First-principles data

compound	space group	functional	remark	calculated VBM–CBM gap [eV]
orthorhombic Be2CdSe3	Fdd2, No. 43	HSE	-	3.34
rhombohedral RuSr3NaO6	R-3c, No. 167	HSE	-	2.93
Pb2CrF7	P21/c	r2SCAN+U	-	3.49
rhombohedral FeF3	R-3c, No. 167	HSE	-	5.46
orthorhombic AuMg4Ca	Pmma, No. 51	HSE	-	0.00
rhombohedral UO2F2	R-3m, No. 166	HSE	-	4.99
monoclinic Mn2MoP12	C2/c, No. 15	HSE	-	0.77
trigonal Nb6Mg3O11	P-3m1, No. 164	G0W0 with spin-orbit coupling	-	1.18
tetragonal Na7O2Cl3	I4/mmm, No. 139	HSE	-	3.57
CaPd3P2	C2/m	HSE06 with spin-orbit coupling	-	0.00
orthorhombic Br3Cl	Amm2, No. 38	rev-vdW-DF2	-	1.43
hexagonal CuHo3GeS7	P63, No. 173	DD-r2SCANH	4f levels left out	2.97
trigonal NaK2Cl3	P-3m1, No. 164	HSE	-	6.43
orthorhombic TiZrCuS4	Imma, No. 74	GGA-PBEsol	-	0.00
Sc3As2S	Immm	r²SCAN	-	0.00
Ba8Mn8O21	Pm	HSE	-	2.54